Computed values

According to LAK on r2SCAN geometries, an In atom (neighbours O at 2.03, 2.04, 2.08, 2.25 and 2.27 Å; nearest metal In at 3.14 Å; 2.27 Å from the defect) at an O vacancy (charge +2; the missing O was bonded to 4 In; nearest metals In at 2.3 Å, In at 2.3 Å, In at 2.5 Å, In at 2.7 Å and Ga at 3.8 Å) in amorphous In-Ga mixed oxide with a molar In-to-Ga ratio of 2:1 (remark: such values missed their lab check, which had only other elements; a learned potential made the glass) has a quadrupole coupling C_Q of ¹¹⁵In of -339 MHz and a field-gradient asymmetry η of 0.38.